Computed values

ZrSn2S3Se3 (P3m1), uniaxially strained by +1.5% along [11-20], zero transverse strain | sX-LDA | calculated band gap 1.02 eV
Ag2Cu5Al (I4/mmm) | HSE12s | calculated band gap 0.00 eV